compound  space group  method  remark  result
YCoO3  R3c  SevenNet-0 (machine-learned potential)  -  elastic tensor component C44 14.80 GPa; Poisson's ratio (Hill) 0.306; polycrystalline longitudinal sound velocity 3.240 km s⁻¹; transverse sound velocity v_t of the polycrystalline aggregate 1.712 km s⁻¹; elastic-constant Debye temperature T_D 254.0 K
MnFePt6  P4/mmm, tetragonal  SevenNet-l3i5 (machine-learned potential)  -  elastic tensor component C44 104.7 GPa; Poisson's ratio (Hill) 0.327; polycrystalline longitudinal sound velocity 4.304 km s⁻¹; transverse sound velocity v_t of the polycrystalline aggregate 2.181 km s⁻¹; elastic-constant Debye temperature T_D 296.3 K
HfSnSSe3  P3m1, trigonal  PET-OMat-S+D3(BJ) (machine-learned potential)  -  elastic tensor component C44 12.98 GPa; Poisson's ratio (Hill) 0.237
In3P2As  I-4m2  vdW-DF2  doubtful  elastic tensor component C44 31.17 GPa; Poisson's ratio (Hill) 0.260; empirical Vickers hardness estimate 3.606 GPa; polycrystalline longitudinal sound velocity 4.087 km s⁻¹; transverse sound velocity v_t of the polycrystalline aggregate 2.327 km s⁻¹; elastic-constant Debye temperature T_D 247.2 K
Ca2TiSnO6  P4/mmm, tetragonal  rigid-ion Morse (force field)  -  elastic tensor component C44 97.09 GPa
Ga3AlSb4  P-4m2  PET-MAD-S 1.6 (machine-learned potential)  -  elastic tensor component C44 35.98 GPa; Poisson's ratio (Hill) 0.265; empirical Vickers hardness estimate 4.157 GPa; polycrystalline longitudinal sound velocity 4.082 km s⁻¹; transverse sound velocity v_t of the polycrystalline aggregate 2.309 km s⁻¹; elastic-constant Debye temperature T_D 248.6 K
YTlSSe  R3m, rhombohedral  MACE-MPA-0 (machine-learned potential)  -  elastic tensor component C44 19.37 GPa; Poisson's ratio (Hill) 0.249; polycrystalline longitudinal sound velocity 3.314 km s⁻¹; transverse sound velocity v_t of the polycrystalline aggregate 1.915 km s⁻¹; elastic-constant Debye temperature T_D 207.6 K
HfSi5N8  I-4  PET-MAD-S 1.6 (machine-learned potential)  -  elastic tensor component C44 138.6 GPa
FeNi5  P-3m1, trigonal  EAM (force field)  -  elastic tensor component C44 63.38 GPa
Al3P2As  P3m1, trigonal  PET-MAD-S 1.6 (machine-learned potential)  -  elastic tensor component C44 39.37 GPa
B2 TiRu  Pm-3m, cubic  LDA  -  elastic tensor component C44 94.28 GPa
Hg4SeTe3  R3m, rhombohedral  Stillinger-Weber (force field)  -  elastic tensor component C44 13.72 GPa; Poisson's ratio (Hill) 0.346; polycrystalline longitudinal sound velocity 2.819 km s⁻¹; transverse sound velocity v_t of the polycrystalline aggregate 1.368 km s⁻¹; elastic-constant Debye temperature T_D 143.8 K
SnSi5  I-4m2, tetragonal  GFN1-xTB (tight binding)  -  elastic tensor component C44 42.13 GPa
Cd3Zn5S8  P3m1  SevenNet-l3i5 (machine-learned potential)  -  elastic tensor component C44 16.62 GPa; Poisson's ratio (Hill) 0.348; polycrystalline longitudinal sound velocity 4.569 km s⁻¹; transverse sound velocity v_t of the polycrystalline aggregate 2.204 km s⁻¹; elastic-constant Debye temperature T_D 261.7 K
lithium bismuthate (LiBiO3)  R-3c, rhombohedral  SevenNet-0+D3(BJ) (machine-learned potential)  -  elastic tensor component C44 60.21 GPa
ZnHgSTe  R3m  MACE-MPA-0 (machine-learned potential)  -  elastic tensor component C44 14.06 GPa; Poisson's ratio (Hill) 0.332; polycrystalline longitudinal sound velocity 3.298 km s⁻¹; transverse sound velocity v_t of the polycrystalline aggregate 1.654 km s⁻¹; elastic-constant Debye temperature T_D 181.3 K